Computed values

When an O atom (bonded to 4 In; 2.86 Å from the defect) at interstitial H (charge -1; as a hydroxyl; nearest metals In at 2.4 Å, In at 2.5 Å, In at 2.6 Å, In at 2.8 Å and In at 3.1 Å) in a-In2O3 is calculated with r2SCAN meta-GGA (remark: not checked against measurements; a learned potential made the glass; the structure isn't a minimum in HSE06; metals trap two of the electrons, and in HSE06 such forms are almost never as stable as charge +1; includes a lasting rearrangement of the glass; without the cell's charged background, about 0.2 eV higher per unit of positive charge; with the core hole its sign may differ), the O 1s binding energy shift without final-state effects, relative to the O average in the defect-free film is 0.45 eV and the initial-state chemical shift of the O 1s XPS binding energy from the same atom's defect-free value is 0.05 eV.